DFT results

Q: What does r2SCAN on HSE06 geometries give for $\mathrm{V_{Ti}}$ in tetragonal strontium titanium trioxide (charge -1, spin 1/2, about C1 symmetry, nucleus: Sr with 12 O at 2.50 to 2.94 Å, 2.5 Å from the atom with the most spin) (remark: this charge is never the stable one; the state is in doubt; some of the distortion may be the host's own; the isotropic part lacks core polarization)?
A: The isotropic hyperfine interaction constant A$_{iso}$ for ⁸⁷Sr is 0.86 MHz and the b(⁸⁷Sr) (hyperfine convention A∥ = a + 2b) is -0.42 MHz.